Computed values

Sn on Cu's site in amorphous Cu50Zr50, mean over sites | RPBE on r²SCAN geometries (remark: not checked against measurements; a learned potential made the glass) | ΔE_sub, reference: bulk Sn, bulk Cu: -0.34 eV
hydroxylated w-ZnO(0001) with a bridging OH coverage of 5.6 nm⁻², C atom (in C10H14InO4; bonded to H and 2 C; one of 2 alike) of the adsorbed product of the step O-H* + In(acac)3 → O-In(acac)2* + Hacac, surface coverage 0.92 nm⁻² | PBEsol ΔSCF on r²SCAN+rVV10 geometries (remark: not checked against measurements; the slab has an unscreened polarization field; the product may have lower forms) | core-level C 1s binding-energy shift (relative to C bonded to H and 2 C in gaseous In(acac)3): -1.56 eV
amorphous SiO₂ with a surface OH density of 4.1 nm⁻², reaction O-H* + O-Ta(NtBu)(NMe2)2* → (O)2Ta(NtBu)(NMe2)* + HNMe2 (later ligand exchange; following O-H* + Ta(NtBu)(NMe2)3 → O-Ta(NtBu)(NMe2)2* + HNMe2; the grafted Ta is bonded to one O of the surface), 1.45 nm² surface cell | HSE06-D3(BJ)//r²SCAN+rVV10 (remark: one patch of a glass that a learned potential made) | theoretical electronic gap of the thin slab model with its surface states prior to the reaction step: 5.12 eV | top of the slab's occupied states referenced to vacuum before the step: -6.18 eV | vacuum-referenced LUMO level of the slab prior to the reaction: -1.06 eV | theoretical thin-slab band gap including surface states at the transition state: 5.22 eV
bimolecular gas-phase exchange BH₂Br + SiH₄ → BH₃ + SiH₃Br | ωB97X-D3(BJ) | ΔrS(298 K, 1 bar): 0.2 J/(mol K) | ΔZPE of reaction: 0.3 kJ mol⁻¹
CuCl₂(001), ligand transfer Cl* + Sn(acac)2 → acac* + SnCl(acac), which hands acac to a top Cu atom (originally bonded to 4 Cl), surface unit cell of 1.67 nm² | RPBE//r²SCAN+rVV10 (remark: r2SCAN+rVV10 missed its lab check on barriers; a lower magnetic state may exist; a lower path may exist; a spin crossing wasn't calculated; its electronic state is in doubt; no saddle was found; the gas is oxidised by the surface as it binds; the product has a lower form) | Ea from the adsorbed state: 2.02 eV
wurtzite AlN, antimony atom occupying a nitrogen lattice site, charge +2, spin 1, about Cs symmetry, nucleus: Al with 4 N at 1.84 to 1.95 Å and 1 Al at 2.58 Å, 4.68 Å from the atom with the most spin, mean of 2 alike | PBEsol on HSE06 geometries (remark: the sign means little, as η is near 1) | ²⁷Al CQ: -8.43 MHz
GaF3(01-12) at its sixfold site, reaction Ga(hfac)2* + F* + Hhfac(g) → Ga(hfac)3* + HF(g) at a top Ga atom (originally bonded to 6 F), 2.01 nm² cell | ωB97M-V//r²SCAN+rVV10 (remark: not checked against measurements; a state may be metastable) | ΔE_uptake of the ligand: 1.21 eV
4H-CSi, pair made of an aluminum atom occupying a silicon lattice site and interstitial carbon, 4H polytype, charge +3, on the Si site with 4 C at 1.88 to 1.89 Å, atom: Si with 3 C at 1.81 to 1.86 Å, 2.7 Å from the defect | DFT (r2SCAN) | ground-state partial charge on silicon from Bader analysis: 2.57 e | Si Bader charge variation ΔQ with respect to the perfect lattice: -0.16 e
NSc (space group Fm3̄m), (211) cleavage, cleaved between atomic layers 0.92 Å apart, each surface terminated by both Sc and N | DFT (r2SCAN) (remark: on a k-mesh that may miss the band edges) | theoretical Eg in the large-separation limit of rigid cleavage: 0.00 eV
HfSiO4 (space group I41/amd), K migration by the interstitial mechanism, path: the lowest for long-range travel along one line, charge +1 | DFT-PBEsol (remark: not checked against measurements) | activation energy for migration: 0.03 eV | ΔVm (> 0 if the migration barrier rises under compression): 0.6 Å³ | slope of migration energy vs. tensile biaxial strain in the (001) plane: -19 meV/% | smallest signed change in migration barrier per unit tensile strain over all orientations, uniaxial stress along [100]: -13 meV/% | (∂Em/∂ε)_max over orientations, uniaxial stress along [100], tension positive: -5 meV/%
α-Al2O3 (space group R-3c), Zn on Al's site next to Zr on Al's site, charge -1, spin 1/2, about C1 symmetry | hybrid DFT (HSE06) | spin population summed over all Al atoms: 0.03 electrons | spin population summed over all O atoms: 0.26 electrons | spin population summed over all Zn atoms: 0.01 electrons | spin population summed over all Zr atoms: 0.70 electrons
AlNi (space group Pm3̄m), vacancy-assisted potassium migration, replacing nickel, with a nickel-site vacancy as its partner | DFT (r2SCAN) (remark: not checked against measurements; an upper bound; activation energies built on it missed their lab check) | migration barrier in all three dimensions: 2.85 eV | highest transition-state energy among the impurity hops, referenced to the ground-state impurity–vacancy complex: 0.21 eV
amorphous GaZnO_x (Ga/Zn = 2/1), O atom (bonded to 3 Ga; 2.73 Å from the defect) at an O vacancy holding one H (charge +1; as H on metal; the missing O was bonded to 3 Ga; nearest metals Ga at 1.8 Å, Ga at 1.9 Å, Ga at 2.8 Å, Ga at 3.5 Å and Ga at 3.7 Å) | HSE06 on r²SCAN geometries (remark: such values missed their lab check; a learned potential made the glass; includes a lasting rearrangement of the glass) | ¹⁷O quadrupolar coupling constant C_Q: 6.67 MHz
attack of OH⁻(aq) that breaks the Ge–O bond of GeF₃-OSi(OH)₃ (a cluster representing germanium silicate), 3 extra explicit H2O, [etchant] = 1 M, associative pathway | LC-ωPBE-D3(BJ)/SMD//B3LYP-D4 (remark: this method missed its lab check; no saddle was found, so a constrained structure stands in for it) | Gibbs free energy of the first transition state (Ge-O bond formation) relative to the separated reactants at 25 °C: -13.0 kJ mol⁻¹
bixbyite In₂O₃, pair made of a hafnium atom occupying an indium lattice site and an oxygen-site vacancy, In site, CN = 6 (O), d_avg = 2.19 Å, M = 1 μB (q = +2), 0 μB (q = +1) | hybrid DFT (HSE06) (remark: the pair isn't bound at some charges; the host also self-traps holes; such energies were too low in their lab check) | vertical emission energy for radiative hole capture at charge state +1: 1.59 eV
reaction IrCp(CO)2* → Ir(CO)2* + (Cp)* on Ir(111) precovered with 3.7 NH per nm², 1.61 nm² surface supercell | harmonic transition-state theory on RPBE//rev-vdW-DF2 (remark: an adsorbate's ring lies on the surface, and has nearly left its metal; the layer has a lower arrangement that the search missed; the search may have missed a lower arrangement of the layer; may be too fast, as any rise to the separated fragments isn't counted) | log10 kf(200 °C) in s⁻¹: 9.3 | log10 kf(300 °C) in s⁻¹: 10.1 | log10 kf(400 °C) in s⁻¹: 10.7
amorphous phase of Y₂Si₂O₇, reaction Y-O + NH3 → Y-NH2 + H-O of one molecule with one Y-O bond, at one representative 2.37 Å Y–O bond, attacked Y coordinated by 7 O, leaving O by 1 Si and 2 Y at 87° and 129° to that bond | PBE0-D3(BJ) on r²SCAN+rVV10 geometries (remark: a learned potential made the glass; the attacked bond doesn't fully break) | theoretical Eg (Γ point, TS): 6.76 eV | theoretical Γ-point band gap of the product supercell: 6.78 eV
CH3 adsorbed on Ni-terminated δ-Ni2Si(100) (axes b < a < c) precovered with 7.6 CH3 per nm², 1.05 nm² surface supercell | optB88-vdW//rev-vdW-DF2 (remark: the same calculation in rev-vdW-DF2 missed its lab check on clean surfaces; the layer rearranges into a higher form than its reference, and a lower one may exist; the search may have missed a lower arrangement of the layer) | chemisorption or physisorption energy (negative if bound): -0.92 eV | shift in adsorption energy vs. the clean surface (positive if weaker): 1.18 eV
gaseous Co(EtCp)(OH), name: (ethylcyclopentadienyl)(hydroxo)cobalt | binary-encounter-Bethe (BEB) theory on Hartree-Fock orbitals with an ωB97M-V threshold (remark: not checked against measurements; its ionization threshold is unsure) | ionization rate constant Kiz for Maxwellian electrons at Te = 2 eV: 6.2e-16 m³/s | ionization rate constant Kiz for Maxwellian electrons at Te = 3 eV: 4.2e-15 m³/s | ionization rate constant Kiz for Maxwellian electrons at Te = 5 eV: 2.5e-14 m³/s | ionization rate constant Kiz for Maxwellian electrons at Te = 10 eV: 1.3e-13 m³/s
CNTi₂ (space group I4₁/amd), lithium at an interstitial site, chemically ordered alloy | RPBE on r²SCAN geometries (remark: not checked against measurements) | dissolution energy of Li, referenced to bulk Li: 3.97 eV
amorphous Ga-Zn oxide (Ga:Zn = 1:1), O atom (bonded to 1 Ga and 3 Zn; 3.12 Å from the defect) at an O vacancy with one H 2.2 Å away (charge -1; as H on metal; the missing O was bonded to 1 Ga and 3 Zn; the metals nearest to the vacant site are Zn at 1.5 Å, Zn at 1.9 Å, Zn at 2.1 Å, Ga at 2.3 Å and Ga at 3.4 Å) | HSE06 on r²SCAN geometries (remark: such values missed their lab check; a learned potential made the glass; the structure isn't a minimum in HSE06; metals trap two of the electrons; the sign means little, as η is near 1) | ¹⁷O quadrupolar coupling constant C_Q: -2.11 MHz
a-InGaZnO (In:Ga:Zn = 1:2:1), Zn atom (bonded to 4 O; 3.16 Å from the defect) at interstitial H (charge -1; as H on metal; nearest metals Ga at 1.6 Å, Zn at 2.1 Å, In at 2.8 Å, Zn at 3.0 Å and Zn at 3.2 Å) | LAK on r²SCAN geometries (remark: such values missed their lab check; a learned potential made the glass; usually not the lowest form at this charge) | nuclear quadrupole coupling constant C_Q of ⁶⁷Zn: 30.7 MHz
gaseous WO2(NMe2)2, name: bis(dimethylamido)dioxotungsten | binary-encounter-Bethe (BEB) theory on G0W0 levels//ωB97X-D3(BJ) (remark: not checked against measurements) | maximum total electron-impact ionization cross section: 24.6 Å² | electron energy at the ionization cross section maximum: 79 eV
AlRu (space group Pm3̄m), solute Ca atoms, rich limits from the elemental reference phases or the onset of spontaneous vacancy formation, neglecting secondary compound phases | optB86b-vdW on r²SCAN geometries (remark: the same calculation in r2SCAN missed its lab check; this route is in doubt) | activation energy for Ru-vacancy-mediated diffusion at equilibrium under Ru-rich conditions, referenced to the most stable site: 3.67 eV | activation energy for Al-vacancy-mediated diffusion at equilibrium under Ru-rich conditions, referenced to the most stable site: 5.26 eV | activation energy for Ru-vacancy-mediated diffusion at equilibrium under Al-rich conditions, referenced to the most stable site: 2.27 eV | activation energy for Al-vacancy-mediated diffusion at equilibrium under Al-rich conditions, referenced to the most stable site: 8.88 eV